Crystal, Symmetry, Functional, Result
Ba2(OH)2ICl, P3m1, r²SCAN, conduction-band density-of-states effective mass 0.46 m_0; CB effective density of states at room temperature 7.9e+18 cm^-3; energy distance from the lowest conduction band to the next 0.81 eV; mh 2.1 m_0; density-of-states mass md* for holes 4.8 m_0; Nv at room temperature 2.6e+20 cm^-3
WP5O15, P2_1/m, r2SCAN+U+rVV10, conduction-band density-of-states effective mass 13 m_0; CB effective density of states at room temperature 1.1e+21 cm^-3; energy of the next same-spin conduction band above the lowest conduction band 0.00 eV; mh 13 m_0; in-plane mh* 8.4 m_0; density-of-states mass md* for holes 15 m_0